With HSE06 ΔSCF on r²SCAN geometries, we obtain for an In atom (with a share of the trapped electrons; neighbours O at 2.16, 2.27, 2.27 and 2.36 Å; nearest metal In at 3.04 Å; 1.6 Å from the defect) at an O vacancy with one H 2.3 Å away (charge -1; as H on metal; the missing O was bonded to 2 In and 1 Zn; the metals nearest to the vacant site are In at 1.6 Å, In at 1.8 Å, Zn at 2.3 Å, Zn at 2.8 Å and Zn at 3.3 Å) in In-Ga-Zn oxide (amorphous, 2:1:2 metal atomic ratio) (remark: not checked against measurements; a learned potential made the glass; metals trap two of the electrons, and in HSE06 such forms are almost never as stable as charge +1; without the cell's charged background, about 0.2 eV higher per unit of positive charge) a ΔBE(In 3d) relative to the In mean in the defect-free film of -0.08 eV. With r²SCAN, we obtain for Ni₂Si in Pnma (Co2Si-type structure, axes b < a < c, in shear on (101) along [010], other stresses relaxed) an E_strain at shear strain γ = 19.2% of 75.1 meV atom⁻¹ and an E_strain at shear strain γ = 21% of 84.4 meV atom⁻¹. With r²SCAN, we obtain for Re on Hf's site at the I2 stacking fault on (0001) in Hf in P6₃/mmc (remark: not checked against measurements; a lower structure may be missing) an E_seg at the site nearest the fault plane, negative for binding of -0.002 eV and a segregation energy at the lowest-energy site near the fault (negative = bound) of -0.175 eV. With r²SCAN on HSE06 geometries, we obtain for a pair made of a carbon vacancy and a phosphorus dopant on a silicon site in 3C-SiC (3C polytype, charge +2, spin 1/2, about C3v symmetry, nucleus: P with 3 C at 1.82 Å, part of the defect and with the most spin) (remark: the isotropic part lacks core polarization) a ³¹P Fermi contact hyperfine constant of 1076 MHz and a b(³¹P) (A∥ = a + 2b) of 139 MHz. Calculations on an N atom (bonded to 2 C and Hf; one of 2 alike) of intact adsorbed Hf(NMe2)4 on bare (101̄0) β-Si₃N₄ (coverage 0.76 per nm²) with r²SCAN ΔSCF on r²SCAN+rVV10 geometries (remark: its lab check passed, but had no case like this; at best metastable, as a reacted form is lower; a bond of the surface opens) yield a N 1s binding energy (referenced to the vacuum level of the adsorbate-free surface, calibrated to one measured line) of 404.52 eV, a ΔBE(N 1s) vs. the substrate peak of 1.01 eV, an initial-state contribution to the substrate-referenced nitrogen 1s binding-energy shift of 0.88 eV and a final-state contribution to the N 1s core-level shift relative to the substrate peak of 0.13 eV. Calculations on the gas-phase adduct of MoCl₂F₃ with HF preceding protonolysis to MoClF₄ and HCl (doublet) with r²SCAN-D4//ωB97X-D3(BJ) (remark: not checked against measurements) yield an enthalpy change from the free reactants at 298 K of -39.6 kJ mol⁻¹. With r²SCAN molecular dynamics, we obtain for one impact of a neutral 25 eV Ar atom on rearranged form of amorphous Al2O3 with F (incident along the normal, aimed at a point 0.1 Å from the highest atom, which is F, on a line that passes 0.07 Å from F 1.3 Å above the top and 0.98 Å from Al at the top, slab at 0 K) (remark: one trajectory, not a mean; a learned potential made the glass) a largest depth attained by Ar along the inward normal from the uppermost host atom (negative above it) of -0.31 angstrom, a closest approach d_min of the incident particle to any Al atom of 2.70 angstrom, a closest approach d_min of the incident particle to any F atom of 1.54 angstrom, a closest approach d_min of the incident particle to any O atom of 2.49 angstrom, a maximum recoil energy Er,max of Al slab atoms of 3.80 eV and a maximum recoil energy Er,max of O slab atoms of 1.51 eV. With HSE, we obtain for oxygen vacancy near the HfO₂/GaAs(110) interface (3.2 Å into the amorphous HfO2 from interface 1, the upper (110) face of GaAs against HfO2, at a site bonded to 4 Hf, Fermi level at the VBM of GaAs, against O2 molecules) (remark: one site in one model; a lower structure may be missing; not checked against measurements) a formation energy of the defect with charge q = +2 of 5.46 eV. Calculations on a rhodium dopant on an aluminum site in rhombohedral perovskite LaAlO₃ (in the growth that favours it most, with chemical potentials relative to the elements of -0.69 eV for Rh and -6.81 eV for Al) with r²SCAN with HSE06 band edges (remark: not checked against measurements) yield a formation energy in the +2 charge state with the Fermi level at the valence band maximum of -2.37 eV, a formation energy in the +1 charge state with the Fermi level at the valence band maximum of -1.24 eV, a formation energy in the 0 charge state with the Fermi level at the valence band maximum of 0.46 eV, a formation energy in the -1 charge state with the Fermi level at the valence band maximum of 5.09 eV, a formation energy in the -2 charge state with the Fermi level at the valence band maximum of 10.76 eV and a defect formation enthalpy with the Fermi energy at midgap of 0.46 eV. With ωB97M-V/SMD//B3LYP-D4, we obtain for the second transition state in the aqueous cleavage of the Ge-H bond of Ge(SiH3)3-H (a cluster model of SiGe) by NH2O⁻ (3 further explicit waters, etchant at 1 mol/L, associative path; at this point: Ge-H breaks and H transfer) a Wiberg bond index of the Ge–H bond to the leaving group of 0.14, an IAO atomic charge at the Ge centre of 0.25 e and a q_IAO(leaving H) of -0.28 e. Calculations on a Ga atom (bonded to 4 O at 1.83 to 1.88 Å) in amorphous indium gallium oxide with an atomic In:Ga ratio of 1:5 (defect-free, quenched sample 7) with r²SCAN (remark: such values missed their lab check; a learned potential made the glass; the sign means little, as η is near 1) yield a ⁷¹Ga quadrupolar coupling constant C_Q of -7.6 MHz and an asymmetry parameter η of the electric field gradient tensor of 0.90. With r²SCAN-D4/SMD//B3LYP-D4, we obtain for Al-As bond oxidation in an aqueous medium with H₂O₂ as the oxidizing agent (AlAs represented by an AlCl₂(H₂O)-AsH₂ cluster) (3 further explicit waters, etchant at 1 mol/L, an alternative to the lowest path found, multistep oxidation) (remark: this method missed its lab check; the metal has fewer neighbors than in many solids, so may react far more easily than its film; the metal may hold too few waters; ωB97M-V's barriers on metals are below measured ones) a Gibbs free energy barrier at 25 °C (largest rise from the reactants or any preceding minimum) of 13.5 kJ mol⁻¹. Calculations on a pair made of a gallium vacancy and a tin dopant on a gallium site in zinc blende GaAs (in its lowest form at each charge) with HSE yield a ΔE^f (q = 0, hydrostatic, ΔV/V0 = -1.5%) of -24 meV, a ΔE^f (q = 0, hydrostatic, ΔV/V0 = +1.5%) of 1 meV, a formation energy relative to the unstrained crystal at -2% biaxial strain in the (001) plane, most stable orientation, defect charge 0 of -174 meV, a formation energy relative to the unstrained crystal at +2% biaxial strain in the (001) plane, most stable orientation, defect charge 0 of -80 meV, an E_form(ε = -1%) − E_form(ε = 0), uniaxial σ ∥ [110], q = 0, lowest-energy orientation of -42 meV and an E_form(ε = +1%) − E_form(ε = 0), uniaxial σ ∥ [110], q = 0, lowest-energy orientation of -33 meV. Calculations on S on N's site next to Sn on Ga's site in wurtzite GaN in P63mc (net spin 0 μB at charge +2 and 1 μB at charge +1, in a metastable form at charge +2) with r²SCAN (remark: the pair isn't bound at some charges; such energies were too low in their lab check) yield a vertical optical ionization energy, electron to the conduction band, initial charge state +1 of 0.81 eV and a vertical emission energy for radiative capture of a hole by the defect in charge state +1 of 1.56 eV. With r²SCAN+rVV10, we obtain for a bilayer of GaSe-type GaInS2 (S-Ga-In-S from the bottom) on GaSe with its upper layer shifted 5/12 of the cell's long diagonal from AbbA AbbA stacking (sites lettered from the bottom, anions in capitals, strained to a common lattice, AbbA BccB is at 1/3) (remark: not checked against measurements) an energy difference ΔE from the AbbA BccB stacking order of 8.74 meV per unit cell, an interlayer spacing d (between the facing atomic planes) of 3.280 angstrom and a change in electrostatic potential from the bottom vacuum to the top vacuum of -399.8 mV. With r²SCAN, we obtain for the 11 O atoms (those within 4 Å of the defect) at interstitial H (charge -1; as H on metal; nearest metals Zn at 1.7 Å, Zn at 1.7 Å, Zn at 2.2 Å, Zn at 2.8 Å and Zn at 3.4 Å) in amorphous Ga-Zn oxide (Ga:Zn = 1:5) (remark: not checked against measurements; a learned potential made the glass; usually not the lowest form at this charge; without the cell's charged background, about 0.2 eV higher per unit of positive charge) a mean initial-state ΔEB(O 1s) relative to the same atoms with no defect of -0.16 eV. With r²SCAN+rVV10, we obtain for the reaction CH3* + H* → CH4(g) (recombinative desorption) at two top atoms that face each other across a trough (Ge-CH3 and Ge-H) on otherwise H-covered Ge(110) (1.36 nm² cell) (remark: a state with two lone dangling bonds may have a lower, spin-polarized form) a ZPE(separated products) − ZPE(initial state) of 0.02 eV. With HISS, we obtain for an O vacancy with added H near the interface of amorphous Al2O3 on amorphous InGaZnO4 (2.5 Å into the amorphous InGaZnO4 from interface 2) (remark: one site in one model; the defect moves or rebonds away from this site; a lower state of another sort isn't counted; a lower structure may be missing; the passivant doesn't stay bonded at the defect; includes a wider rearrangement of the stack; not checked against measurements) a hydrogen binding energy (positive when bound, relative to the free atom) for EF at the top of the valence band of amorphous InGaZnO₄ of 5.56 eV and an energy required to remove the H atom to a free atom, with the Fermi level at midgap of amorphous InGaZnO₄ of 3.78 eV. Calculations on a pair made of a titanium dopant on a magnesium site and a boron dopant on a magnesium site in rock salt MgO (charge 0, spin 3/2, about C1 symmetry, nucleus: B with 3 O at 1.51 to 1.54 Å and 3 Mg at 2.51 to 2.54 Å, part of the defect, 3.03 Å from the atom with the most spin) with r²SCAN on HSE06 geometries (remark: a state with opposed spins is lower; the ground state is unsure) yield a ¹¹B nuclear quadrupole coupling eQV_zz/h of -1.54 MHz and a Voronoi spin population of the atom of 0.666 electrons. With r²SCAN, we obtain for an O atom (bonded to 3 In and 1 Zn at 2.05 to 2.27 Å) in In-Ga-Zn oxide (amorphous, 1:1:4 metal atomic ratio) (defect-free, quenched sample 6) (remark: such values missed their lab check; a learned potential made the glass) a C_Q (e²qQ/h) of ¹⁷O of 1.93 MHz and an asymmetry parameter η of the electric field gradient tensor of 0.84. Calculations on a gain peak (mostly the antisymmetric deformation of CH3 bonded to C; the higher in wavenumber of 2 such) in the infrared difference spectrum (after less before, reacting groups only, field normal to the surface, 20 cm-1 line width) of the step SiH3(NiPr2) → SiH3* + NiPr2* on clean (0001) surface of ruthenium (1.0 nm² cell) with r²SCAN+rVV10 (remark: such values missed their lab check in r2SCAN+rVV10; the product may have lower forms) yield a harm. freq. of 1485 1/cm. With r²SCAN+rVV10 on r²SCAN geometries, we obtain for the recoil ejection of Cl from the surface of Cl/Cu(110) at a coverage of 8.4 atoms/nm² (kick along the outward normal to the Cl atom, which has 3 Cl-Cu bonds to the surface and lies 0.41 Å below the highest atom, 0.72 nm² cell at 0 K) (remark: the same calculation in r2SCAN missed its lab check on differences between elements' cohesive energies) a vertical dissociation energy for removing a neutral chlorine atom at fixed geometry of 3.39 eV. With r²SCAN on r²SCAN+rVV10 geometries, we obtain for a surface O atom (bonded to H and Si, and to V of the adsorbate; level with the adsorbate-free surface's top heavy atom) beside the adsorbed product of the step O-VCl3* + H2O + H2O → O-VCl2(OH)* + HCl + H2O (earlier: VCl4 binds at O-H and loses Cl as HCl) on α-cristobalite SiO2(101) with 4.9 single silanols per nm² (coverage 0.61 per nm²) (remark: the product may have lower forms) a Bader effective charge of oxygen in the ground state of -1.42 e and a q_Bader(O) with the core hole (hole charge included) of -1.01 e. With r²SCAN, we obtain for the Cu-S pair (Cu on Mo's site and S on Mo's site) in Mo in Im3̄m (108-site supercell) (remark: not checked against measurements; only an order of magnitude, with no vibrational entropy) a log10 of the equilibrium association constant K = [XY]/([X][Y]) in dilute solution at 100 °C (pair and free-solute concentrations per host atom) of 3.7 and a log10 of the equilibrium association constant K = [XY]/([X][Y]) in dilute solution at 400 °C (pair and free-solute concentrations per host atom) of 2.1. Calculations on one CO molecule in glassy GeS₂ (at one cell's lowest site, centred 3.04 Å from the nearest atom of the undisturbed glass, closest contact O to S 3.13 Å) with rev-vdW-DF2 on r²SCAN+rVV10 geometries (remark: not checked against measurements; a learned potential made the glass) yield a binding energy of the dissolved species in the host (free gas as zero, negative if bound) of -0.12 eV. With RPBE on r²SCAN geometries, we obtain for amorphous Ru₃₇Ta₃₇N₂₆ with one Ta atom replaced by In (mean over sites) (remark: not checked against measurements; a learned potential made the glass; only 2 sites gave a value) a formation energy of the substitutional atom, bulk In and Ta references of 2.73 eV. Calculations on the reaction AlH2(Cp)* → AlH2* + (Cp)* on Al/Cu-terminated θ-CuAl2(101) with RPBE//rev-vdW-DF2 (remark: this method puts whole depositions too far uphill) yield an energy change of the surface reaction, each species adsorbed on its own of 0.15 eV. With r²SCAN, we obtain for S on P's site at the P core of the Lomer edge dislocation in GaP in F4̄3m (Burgers vector 1/2⟨110⟩, line along ⟨110⟩, glide plane (001), core structure: 5/7 ring, one defect per 15.4 Å of line) (remark: this method missed its lab check in Si; may be much too strong, as the cell's other dislocations add to the shear; includes the potential of a charged line, which depends on the cell; the crystal between the cell's cores is strongly sheared) an Eb to the dislocation (Eb > 0 attractive), EF − E_VBM = 0.34 eV of 0.10 eV and an Eb to the dislocation (Eb > 0 attractive), EF − E_VBM = 1.14 eV of 0.33 eV. Calculations on amorphous Ti₄₇N₃₃O₂₀ with one Ti atom replaced by Ga (mean over sites) with r²SCAN (remark: not checked against measurements; a learned potential made the glass; some hops don't start from their lowest state; only 2 sites gave a value; sites were chosen for an easy hop of the host's atom) yield a solute–vacancy binding energy for an adjacent Ti vacancy (positive = attraction) of 0.15 eV, a hopping barrier to a neighbouring vacant Ti site of 0.26 eV and an activation energy of the vacancy hop relative to that of Ti itself (difference in barriers minus vacancy binding) of -0.82 eV. Calculations on a pair made of a zirconium dopant on a hafnium site and a nitrogen dopant on an oxygen site in monoclinic HfO₂ in P2₁/c (charge 0, spin 1/2, on the O site with 3 Hf at a mean 2.08 Å, about C1 symmetry, nucleus: O with 3 Hf at 2.04 to 2.14 Å, 2.8 Å from the atom with the most spin) with r²SCAN on HSE06 geometries (remark: this charge is never the stable one; in a test radical the isotropic part was over 25% off the all-electron value) yield an isotropic hyperfine parameter a for ¹⁷O of -10.8 MHz and a ¹⁷O dipolar hyperfine coupling T (A∥ = a_iso + 2T) of -6.03 MHz. Calculations on Na migration by the vacancy mechanism in RuSi in Pm-3m (on Si's site, paired with a vacancy of Si) with RPBE on r²SCAN geometries (remark: not checked against measurements; activation energies built on it missed their lab check) yield an Em (3D) of 2.07 eV and a maximum saddle-point energy of the dopant-moving jumps, with the lowest dopant–vacancy pair as zero of 2.07 eV. Calculations on an O atom (bonded to 1 In and 2 Ga at 1.82 to 2.14 Å) in amorphous In-Ga oxide (In:Ga = 1:2) (defect-free, quenched sample 4) with HSE06 on r²SCAN geometries (remark: such values missed their lab check; a learned potential made the glass) yield a C_Q (e²qQ/h) of ¹⁷O of 5.97 MHz.